First-principles data

DFT-r2SCAN predicts that an In atom (bonded to 6 O; 3.57 Å from the defect) at an O vacancy holding one H (charge +1; as H on metal; the missing O was bonded to 3 In and 1 Ga; nearest metals Ga at 1.9 Å, In at 2.2 Å, In at 2.4 Å, In at 2.6 Å and Zn at 3.3 Å) in amorphous InGaZnO4 of low density (5.53 g/cm³) (remark: such values missed their lab check, which had only other elements; a learned potential made the glass; includes a lasting rearrangement of the glass) has an indium-115 quadrupolar coupling C_Q of -115 MHz and an EFG tensor asymmetry of 0.57.